First-principles data

DFT (PBEsol) predicts that FrRb₂TaTe₄ [P4̄2c] (P222 site ordering, fraction of unlike pairs = 33%) has a mean electron mass of 0.77 m_e. hybrid DFT (HSE06) gives MgLa₂TiO₆ [R3̄] (remark: doubtful) a mean electron mass of 2.26 m_e. GFN1-xTB (tight binding) predicts that HfTi7O16 [P1] (-1% uniaxial strain along [001]) (remark: doubtful) has a mean electron mass of 3.22 m_e. DFT (PBEsol) gives Al₅NPAs₃ [Imm2] a mean electron mass of 0.18 m_e. hybrid DFT (HSE06) gives Na₂ScSbSe₂S₂ [P2/m] a mean electron mass of 0.38 m_e. rVV10 predicts that C₂₆H₁₀N₄Se₄ [P1̄] (remark: doubtful: the gap is so narrow that the bands may be inverted) has a mean electron mass of 1.44 m_e. r2SCAN+D3(BJ) gives BaAs₂H₈ [C2/m] a mean electron mass of 0.58 m_e. r2SCAN+rVV10 gives CBr₂Te₄ [Pna2₁] (remark: doubtful) a mean electron mass of 0.44 m_e. r2SCAN+D3(BJ) gives HBr phase III (biaxially strained by -2.4% in the (001) plane) (remark: doubtful) a mean electron mass of 0.38 m_e. DFT (LDA) predicts that Ag₂TeCl₆ [R3] (R3 site ordering, fraction of unlike pairs = 33%) (remark: doubtful) has a mean electron mass of 0.72 m_e. HSE06+D3 gives CO2 [Pnma] (at 1 GPa) a mean electron mass of 0.74 m_e. rev-vdW-DF2 gives Bi₂S₂Se [R3̄m] a mean electron mass of 0.17 m_e.